We ran HSE06+D3 on F6NO2P (space group C2/m, no. 12) (biaxially strained by +2% in the (001) plane, cell otherwise fixed) and found that its calculated smallest direct gap is 5.655 eV, its energy relative to the unstrained cell is -0.460 meV/atom and its mean in-plane stress, positive in tension is 0.535 GPa.
When AgAuIn4 (space group Ama2, no. 40) is calculated with GGA-PBEsol, the calculated band gap is 0.00 eV.
We ran HSE06+D3 on C6H17PN2O5 (space group P-1, no. 2) and found that its calculated smallest direct gap is 6.500 eV.
We ran GGA-PBEsol on Ba5OP2Se (space group P4/mmm, no. 123) and found that its volume is 32.5 Å³/atom.